r²SCAN run on a-InGaZnO (In:Ga:Zn = 3:1:1), In atom (bonded to 6 O; 3.60 Å from the defect) at interstitial H (charge -1; as H on metal; nearest metals Zn at 1.6 Å, In at 2.0 Å, In at 2.7 Å, Ga at 3.1 Å and In at 3.4 Å) (remark: such values missed their lab check, which had only other elements; a learned potential made the glass; usually not the lowest form at this charge) finished: quadrupole coupling C_Q of ¹¹⁵In = 129 MHz, field-gradient asymmetry η = 0.82
r²SCAN run on am-In2O3, In atom (bonded to 6 O at 2.14 to 2.45 Å), quenched structure 5, no defects (remark: such values missed their lab check, which had only other elements; a learned potential made the glass) finished: quadrupole coupling C_Q of ¹¹⁵In = 255 MHz, field-gradient asymmetry η = 0.38
LAK on r2SCAN geometries run on a-InGaZnO (In:Ga:Zn = 1:2:1), In atom (bonded to 6 O; 3.04 Å from the defect) at interstitial H (charge +1; as a hydroxyl; nearest metals Ga at 2.3 Å, Ga at 2.6 Å, In at 2.7 Å, Ga at 2.8 Å and In at 3.0 Å) (remark: such values missed their lab check, which had only other elements; a learned potential made the glass) finished: quadrupole coupling C_Q of ¹¹⁵In = -177 MHz
HSE06 on r2SCAN geometries run on amorphous InZnO_x (In/Zn = 2/1), In atom (bonded to 5 O; to 6 O without the defect; 2.40 Å from the defect) at an O vacancy (charge +2; the missing O was bonded to 3 In and 1 Zn; nearest metals Zn at 2.0 Å, In at 2.4 Å, In at 2.5 Å, In at 2.6 Å and In at 3.3 Å) (remark: such values missed their lab check, which had only other elements; a learned potential made the glass) finished: quadrupole coupling C_Q of ¹¹⁵In = 189 MHz
HSE06 on r2SCAN geometries run on a-InGaZnO (In:Ga:Zn = 3:2:1), In atom (bonded to 5 O; to 6 O without the defect; 2.33 Å from the defect) at an O vacancy (charge +2; the missing O was bonded to 3 In and 1 Zn; nearest metals In at 2.3 Å, In at 2.3 Å, Zn at 2.5 Å, In at 2.5 Å and Ga at 3.4 Å) (remark: such values missed their lab check, which had only other elements; a learned potential made the glass; includes a lasting rearrangement of the glass) finished: quadrupole coupling C_Q of ¹¹⁵In = 164 MHz
r²SCAN run on a-InGaZnO (In:Ga:Zn = 5:1:3), In atom (bonded to 5 O; 2.68 Å from the defect) at interstitial H (charge -1; as H on metal; nearest metals Zn at 1.7 Å, In at 1.9 Å, In at 2.7 Å, In at 3.3 Å and Ga at 3.3 Å) (remark: such values missed their lab check, which had only other elements; a learned potential made the glass; usually not the lowest form at this charge) finished: quadrupole coupling C_Q of ¹¹⁵In = 266 MHz, field-gradient asymmetry η = 0.59
r²SCAN run on amorphous In-Ga-Zn oxide (In:Ga:Zn = 1:3:6), In atom (bonded to 5 O at 2.00 to 2.31 Å), defect-free, quenched sample 8 (remark: such values missed their lab check, which had only other elements; a learned potential made the glass) finished: quadrupole coupling C_Q of ¹¹⁵In = -378 MHz, field-gradient asymmetry η = 0.46
r²SCAN run on amorphous InGaO_x (In/Ga = 1/1), In atom (bonded to 4 O; 3.31 Å from the defect) at an O vacancy with one H 3.4 Å away (charge -1; as H on metal; the missing O was bonded to 3 In and 1 Ga; the metals nearest to the vacant site are In at 1.5 Å, In at 2.0 Å, Ga at 2.2 Å, In at 3.3 Å and Ga at 3.6 Å) (remark: such values missed their lab check, which had only other elements; a learned potential made the glass; metals trap two of the electrons, and in HSE06 such forms are almost never as stable as charge +1) finished: quadrupole coupling C_Q of ¹¹⁵In = 417 MHz, field-gradient asymmetry η = 0.57
HSE06 on r2SCAN geometries run on amorphous In-Ga oxide (In:Ga = 3:1), In atom (bonded to 6 O; 3.77 Å from the defect) at an O vacancy with one H 2.3 Å away (charge -1; as H on metal; the missing O was bonded to 3 In; the metals nearest to the vacant site are In at 1.3 Å, In at 2.0 Å, In at 2.5 Å, In at 3.7 Å and In at 3.8 Å) (remark: such values missed their lab check, which had only other elements; a learned potential made the glass; the structure isn't a minimum in HSE06; it may ionize in a larger cell; metals trap two of the electrons, and in HSE06 such forms are almost never as stable as charge +1) finished: quadrupole coupling C_Q of ¹¹⁵In = -267 MHz
r²SCAN run on amorphous InGaZnO4 of low density (5.53 g/cm³), In atom (bonded to 6 O; 3.98 Å from the defect) at interstitial H (charge +1; as a hydroxyl; nearest metals Ga at 2.3 Å, Zn at 2.3 Å, Zn at 2.7 Å, Ga at 2.8 Å and In at 3.0 Å) (remark: such values missed their lab check, which had only other elements; a learned potential made the glass) finished: quadrupole coupling C_Q of ¹¹⁵In = 113 MHz, field-gradient asymmetry η = 0.72
r²SCAN run on amorphous InZnO_x (In/Zn = 5/1), In atom (bonded to 4 O and 1 H; to 5 O without the defect; 2.00 Å from the defect) at an O vacancy holding one H (charge +1; as H on metal; the missing O was bonded to 2 In and 1 Zn; nearest metals Zn at 1.9 Å, In at 2.2 Å, In at 2.5 Å, Zn at 3.2 Å and In at 3.2 Å) (remark: such values missed their lab check, which had only other elements; a learned potential made the glass) finished: quadrupole coupling C_Q of ¹¹⁵In = -201 MHz, field-gradient asymmetry η = 0.47
r²SCAN run on amorphous In-Ga-Zn oxide (In:Ga:Zn = 4:1:1), In atom (bonded to 7 O at 2.07 to 2.55 Å), defect-free, quenched sample 7 (remark: such values missed their lab check, which had only other elements; a learned potential made the glass) finished: quadrupole coupling C_Q of ¹¹⁵In = -225 MHz, field-gradient asymmetry η = 0.37
r²SCAN run on a-InGaZnO (In:Ga:Zn = 4:2:3), In atom (bonded to 5 O; 2.91 Å from the defect) at interstitial H (charge +1; as a hydroxyl; nearest metals In at 2.6 Å, In at 2.7 Å, In at 2.8 Å, In at 2.9 Å and Ga at 3.1 Å) (remark: such values missed their lab check, which had only other elements; a learned potential made the glass) finished: quadrupole coupling C_Q of ¹¹⁵In = -127 MHz, field-gradient asymmetry η = 0.62
r²SCAN run on amorphous InGaO_x (In/Ga = 1/2), In atom (bonded to 5 O at 2.05 to 2.19 Å), quenched structure 4, no defects (remark: such values missed their lab check, which had only other elements; a learned potential made the glass) finished: quadrupole coupling C_Q of ¹¹⁵In = 168 MHz, field-gradient asymmetry η = 0.33
HSE06 on r2SCAN geometries run on amorphous In-Ga-Zn oxide (In:Ga:Zn = 10:1:1), In atom (bonded to 6 O at 2.11 to 2.34 Å), defect-free, quenched sample 7 (remark: such values missed their lab check, which had only other elements; a learned potential made the glass) finished: quadrupole coupling C_Q of ¹¹⁵In = 240 MHz
HSE06 on r2SCAN geometries run on a-InGaZnO (In:Ga:Zn = 2:1:3), In atom (bonded to 6 O at 2.10 to 2.44 Å), quenched structure 7, no defects (remark: such values missed their lab check, which had only other elements; a learned potential made the glass) finished: quadrupole coupling C_Q of ¹¹⁵In = 195 MHz
HSE06 on r2SCAN geometries run on a-InGaZnO (In:Ga:Zn = 5:1:6), In atom (bonded to 5 O; 2.61 Å from the defect) at interstitial H (charge +1; as a hydroxyl; nearest metals Zn at 2.2 Å, In at 2.5 Å, Zn at 2.5 Å, In at 2.5 Å and In at 2.6 Å) (remark: such values missed their lab check, which had only other elements; a learned potential made the glass; the sign means little, as η is near 1) finished: quadrupole coupling C_Q of ¹¹⁵In = -190 MHz
HSE06 on r2SCAN geometries run on amorphous InZnO_x (In/Zn = 1/1), In atom (with a share of the trapped electrons; neighbours O at 2.07, 2.12 and 2.35 Å; nearest metal Zn at 2.63 Å; 3.38 Å from the defect) at interstitial H (charge -1; as a hydroxyl; nearest metals Zn at 2.4 Å, Zn at 2.5 Å, Zn at 2.6 Å, Zn at 2.8 Å and In at 3.3 Å) (remark: such values missed their lab check, which had only other elements; a learned potential made the glass; it may ionize in a larger cell; metals trap two of the electrons, and in HSE06 such forms are almost never as stable as charge +1; the sign means little, as η is near 1) finished: quadrupole coupling C_Q of ¹¹⁵In = -397 MHz, field-gradient asymmetry η = 0.83
HSE06 on r2SCAN geometries run on amorphous InZnO_x (In/Zn = 1/3), In atom (bonded to 6 O at 2.10 to 2.37 Å), quenched structure 6, no defects (remark: such values missed their lab check, which had only other elements; a learned potential made the glass; the sign means little, as η is near 1) finished: quadrupole coupling C_Q of ¹¹⁵In = 251 MHz
HSE06 on r2SCAN geometries run on a-InGaZnO (In:Ga:Zn = 2:1:2), In atom (with a share of the trapped electrons; neighbours O at 2.16, 2.27, 2.27 and 2.36 Å; nearest metal In at 3.04 Å; 1.6 Å from the defect) at an O vacancy with one H 2.3 Å away (charge -1; as H on metal; the missing O was bonded to 2 In and 1 Zn; the metals nearest to the vacant site are In at 1.6 Å, In at 1.8 Å, Zn at 2.3 Å, Zn at 2.8 Å and Zn at 3.3 Å) (remark: such values missed their lab check, which had only other elements; a learned potential made the glass; metals trap two of the electrons, and in HSE06 such forms are almost never as stable as charge +1) finished: quadrupole coupling C_Q of ¹¹⁵In = -157 MHz, field-gradient asymmetry η = 0.48
LAK on r2SCAN geometries run on amorphous InGaO_x (In/Ga = 1/5), In atom (bonded to 6 O; to 5 O without the defect; 3.71 Å from the defect) at an O vacancy (charge 0; the missing O was bonded to 3 Ga; nearest metals Ga at 1.5 Å, Ga at 1.5 Å, Ga at 3.4 Å, Ga at 3.7 Å and Ga at 3.7 Å) (remark: such values missed their lab check, which had only other elements; a learned potential made the glass; includes a lasting rearrangement of the glass) finished: quadrupole coupling C_Q of ¹¹⁵In = 185 MHz
r²SCAN run on amorphous InZnO_x (In/Zn = 1/5), In atom (bonded to 6 O at 2.06 to 2.55 Å), quenched structure 3, no defects (remark: such values missed their lab check, which had only other elements; a learned potential made the glass) finished: quadrupole coupling C_Q of ¹¹⁵In = 180 MHz, field-gradient asymmetry η = 0.68
r²SCAN run on a-InGaZnO (In:Ga:Zn = 3:1:2), In atom (bonded to 5 O; 3.85 Å from the defect) at an O vacancy (charge +2; the missing O was bonded to 4 In; nearest metals In at 2.3 Å, In at 2.4 Å, In at 2.5 Å, In at 2.6 Å and Ga at 3.5 Å) (remark: such values missed their lab check, which had only other elements; a learned potential made the glass) finished: quadrupole coupling C_Q of ¹¹⁵In = -213 MHz, field-gradient asymmetry η = 0.36
HSE06 on r2SCAN geometries run on a-InGaZnO (In:Ga:Zn = 1:4:1), In atom (bonded to 4 O; to 5 O without the defect; 3.95 Å from the defect) at an O vacancy holding two H (charge +2; as one H on metal and a hydroxyl; the missing O was bonded to 3 Ga; nearest metals Ga at 1.5 Å, Zn at 2.9 Å, Ga at 3.0 Å, Ga at 3.0 Å and Ga at 3.0 Å) (remark: such values missed their lab check, which had only other elements; a learned potential made the glass; includes a lasting rearrangement of the glass) finished: quadrupole coupling C_Q of ¹¹⁵In = 392 MHz